adsorbate-free Al(111) surface, ordered monolayer of the carboxylic acid C12H24O2 (R-COOH → RCOO* + ½ H2, R = undecyl), 3.63 molecules per nm², 1 per cell | rev-vdW-DF2 | N_gauche in the tails 0 per cell | average number of bonds to the surface 2 per molecule | average O–Al bond length (molecule–surface) 1.92 Å
rutile TiO2, clean (110) surface, ordered monolayer of the alcohol C18H38O (R-OH → RO* + H*, R = octadecyl, H* on a surface anion), 5.23 molecules per nm², 2 per cell | rev-vdW-DF2 (remark: sensitive to the slab's thickness; not every molecule is bonded to the surface; protons moved, so the layer isn't quite the equation's product) | N_gauche in the tails 0 per cell | average number of bonds to the surface 0.5 per molecule | O(molecule)–Ti(surface) bond length 1.85 Å
bare RuAl(110), ordered monolayer of the thiol C4H10S (R-SH → RS* + ½ H2, R = butyl), 3.99 molecules per nm², 1 per cell | rev-vdW-DF2 (remark: r2SCAN+rVV10's magnetism here may be an artefact) | N_gauche in the tails 0 per cell | average number of bonds to the surface 2 per molecule | average S–Ru bond length (molecule–surface) 2.34 Å
bare Ir(111), ordered monolayer of the thiol C11H24OS (R-SH → RS* + ½ H2, R = 11-hydroxyundecyl), 5.24 molecules per nm², 1 per cell | rev-vdW-DF2 | N_gauche in the tails 0 per cell | average number of bonds to the surface 2 per molecule | average S–Ir bond length (molecule–surface) 2.35 Å
Si(110) surface whose outermost atoms are each bonded to one terminal H, ordered monolayer of the alkene C14H28 (Si-H* + R-CH=CH2 → Si-CH2CH2R*, R = dodecyl), 3.19 molecules per nm², 2 per cell | rev-vdW-DF2 | N_gauche in the tails 0 per cell | average number of bonds to the surface 1 per molecule | average C–Si bond length (molecule–surface) 1.92 Å
adsorbate-free Cu(100) surface, ordered monolayer of the alcohol C18H38O (R-OH → RO* + ½ H2, R = octadecyl), 3.94 molecules per nm², 1 per cell | rev-vdW-DF2 | N_gauche in the tails 0 per cell | average number of bonds to the surface 2 per molecule | average O–Cu bond length (molecule–surface) 1.97 Å
bare α-Al2O3(1-102), ordered monolayer of the sulfonic acid C10H5F17O3S (R-SO3H → RSO3* + H*, R = 1H,1H,2H,2H-perfluorodecyl, H* on a surface anion), 2.05 molecules per nm², 1 per cell | rev-vdW-DF2 | N_gauche in the tails 1 per cell | average number of bonds to the surface 2 per molecule | average O–Al bond length (molecule–surface) 1.88 Å
clean (100) facet of TiN, ordered monolayer of the sulfonic acid C8H18O3S (R-SO3H → RSO3* + ½ H2, R = octyl), 3.74 molecules per nm², 1 per cell | rev-vdW-DF2 | N_gauche in the tails 0 per cell | average number of bonds to the surface 2 per molecule | average O–Ti bond length (molecule–surface) 2.08 Å